When the attack of HF2⁻ on Si(CH2SiH3)2(OH)-CH2SiH3 (a cluster representing SiC or SiCO) with Si–C cleavage in water (3 further explicit waters, etchant at 1 mol/L, an alternative to the lowest path found, dissociative path) is calculated with ωB97M-V/C-PCM//B3LYP-D4 (remark: this method missed its lab check; rough, as a constrained structure stands in for a saddle), the Gibbs energy barrier at 25 °C (largest rise from the reactants or any minimum reached first) is 180.4 kJ/mol.
When the aqueous cleavage of the Si-O bond of Si((CH2)3NH2)(OH)2-OSiH3 (a cluster model of a low-k film or a silane's monolayer) by F⁻ (3 further explicit waters, etchant at 1 mol/L, associative path) is calculated with ωB97M-V/SMD//B3LYP-D4 (remark: this method missed its lab check), the Gibbs energy barrier at 25 °C (largest rise from the reactants or any minimum reached first) is 70.4 kJ/mol, the log10 of the Eyring rate per bond in s⁻¹ (25 °C, 1 mol/L of etchant) is 0.5 and the log10 of the second-order Eyring rate constant per bond in L mol⁻¹ s⁻¹ (25 °C, dilute limit) is 0.5.